{"compound": "interstitial H at the coincidence interface of Si-terminated CoSi2(111) with bcc Ta(110)", "system": "one solute atom per 1.22 nm², matched at 5:8 surface cells, rotated by 24.7°, Ta strained by 0.5% and -1.5%", "method": "RPBE", "remark": "not checked against measurements; an idealized interface, with no sites tried inside the Ta", "segregation energy from an interstitial site in bulk CoSi2 (negative if bound) (most stable site) [eV]": -1.15}
{"compound": "interstitial B at the coincidence interface of Si-terminated CoSi2(111) with β-Si3N4(0001)", "system": "one solute atom per 0.49 nm², matched at 4:1 surface cells, rotated by 0°, Si3N4 strained by -1.2% and -1.2%", "method": "RPBE", "remark": "not checked against measurements; an idealized interface, with no sites tried inside the Si3N4", "segregation energy from an interstitial site in bulk CoSi2 (negative if bound) (most stable site) [eV]": -1.16}
{"compound": "interstitial H at the coincidence interface of Si-terminated CoSi2(111) with N-terminated wurtzite AlN(000-1)", "system": "one solute atom per 1.10 nm², matched at 9:13 surface cells, rotated by 13.9°, AlN strained by 0.7% and 0.7%", "method": "DFT-r2SCAN", "remark": "not checked against measurements; an idealized interface, with no sites tried inside the AlN", "segregation energy from an interstitial site in bulk CoSi2 (negative if bound) (most stable site) [eV]": -1.24}
{"compound": "interstitial B at the Σ11 (113)[1-10] symmetric tilt grain boundary in fluorite CoSi2", "system": "one solute atom per 0.94 nm²", "method": "DFT-r2SCAN", "remark": "not checked against measurements", "segregation energy from an interstitial site in bulk CoSi2 (negative if bound) (most stable site) [eV]": -1.56}
{"compound": "F interstitial at the coincidence-lattice interface between Si-terminated CoSi2(111) and Ti(0001)", "system": "one solute atom per 0.86 nm², matched at 7:12 surface cells, rotated by 10.9°, Ti strained by -2.2% and -2.2%", "method": "DFT-PBEsol", "remark": "not checked against measurements; an idealized interface, with no sites tried inside the Ti; the partner has distorted; the interface was relaxed in a higher electronic state", "segregation energy from an interstitial site in bulk CoSi2 (negative if bound) (most stable site) [eV]": -4.34}